Simulation summary

## ZnPr2Si [No. 123]
SevenNet-0 (machine-learned potential) results
volume: 24.9 Å³ per atom

## krypton [No. 225]
LDA results
remark: doubtful
hole mass (harmonic mean over directions): 2.558 m_e

## Lu4Si3GeO14 [No. 166]
MACE-MPA-0 (machine-learned potential) results
elastic constant C44: 139.3 GPa
Poisson's ratio (Hill average): 0.271
longitudinal speed of sound in a polycrystal: 6.796 km/s
transverse speed of sound in a polycrystal: 3.810 km/s
elastic Debye temperature: 582.5 K

## C14H18Br2At2N2 [P-1], -0.75% uniaxial strain along [100]
HSE06 results
theoretical smallest direct gap: 3.555 eV

## Sc2Sn2O7 [C2/m]
PBEsol results
elastic Debye temperature: 398.2 K

## In2KCsO2 [No. 8]
MACE-MPA-0 (machine-learned potential) results
lowest optical phonon at the zone centre (negative if imaginary): 42.91 cm⁻¹

## W6SnPb [Pm-3]
PBEsol results
volume: 16.7 Å³ per atom

## carbon diselenide [No. 136]
HSE12 results
electron effective mass: 1.21 electron masses

## MnFePtCo [Imm2], -2.4% uniaxial strain along [100]
HSE06 results
remark: doubtful: it relaxed to a cell whose proportions differ from the given one's by over 8%
volume: 14.0 Å³ per atom

## AlGa6N6Sb [No. 160]
PBEsol results
density of states within about 0.4 eV of the Fermi level: 0.096 states/eV per atom

## Li2GeTe3 [No. 8], Cm-type ordering
HSE06 results
electron effective mass: 0.20 electron masses

## C6H6N2O2Te [No. 2], +2% biaxial strain parallel to (001)
r2SCAN+D3(BJ) results
electron effective mass: 2.00 electron masses

## Ag2CuSnS4 [I-42m]
MS-PBEl results
density of states within about 0.2 eV of the Fermi level: 0.615 states/eV per atom

## D03-ordered triiron aluminide
PBEsol results
lattice constant a: 5.662 Å
density: 7.119 g/cm³
mean distance to the nearest neighbour: 2.452 Å
shortest distance from Al to its first shell of neighbours: 2.452 Å
longest distance from Al to its first shell of neighbours: 2.452 Å
experiment: a = 5.812 Å (cubic), density 6.7 g/cm³

## SnAg2SbSe4 [No. 10], -1.2% biaxial strain parallel to (001)
PET-MAD-S 1.6 (machine-learned potential) results
energy relative to the unstrained cell: 1.567 meV/atom
mean in-plane stress, positive in tension: -0.899 GPa

## aluminum selenide [No. 15]
PBE0 results
theoretical smallest direct gap: 1.988 eV
experiment: Al2Se3 (wurtzite, P63mc): band gap 3.1 eV (298 K)